First-principles data

tetragonal Y₃Mg₂In in P4/mmm was studied in DFT (PBEsol), where its calculated band gap equals 0.00 eV.

Within HSE06 hybrid DFT, trigonal InGaAlP₃ in P3m1 is found to have a calculated band gap of 2.01 eV.

Within TASK, trigonal BaLa₂Se₃ in P3̄m1 (+3.6% shear strain between [11-20] and [0001]) is found to have a density of states within about 0.2 eV of the Fermi level of 0.406 states/eV per atom.

rhombohedral LiIrSe₂ in R3̄m (on the lattice of LiIrS2) was studied in DFT (PBEsol) (remark: doubtful: two programs disagree under PBEsol), where its static dielectric constant equals 22.3.

Within PET-OMat-S (machine-learned potential), trigonal Ca₂SnTe₃ in P3̄m1 is found to have a volume of 33.1 Å³ per atom.

Within r²SCAN+D3(BJ)-ATM, tetragonal ordered InP₀.₄As₀.₆ in I4̄m2 is found to have a formation energy of -0.37 eV per atom.

Within r2SCAN meta-GGA, orthorhombic ordered Sn₀.₅Ge₀.₂₅Si₀.₂₅ in Pmm2 (-0.75% uniaxial strain along [010]) is found to have a volume of 27.7 Å³ per atom.

tetragonal Ti₂N₂O in I4/mmm (on the lattice of Zr2N2O) was studied in DFT (PBEsol) (remark: without LO-TO splitting), where its highest zone-center phonon equals 471 cm⁻¹.